{"formula": "(100)-oriented TiHf₃C₄ surface", "sg": "Pm3̄m, cubic", "xc": "RPBE", "adsorption energy of C by RPBE [eV]": 2.08}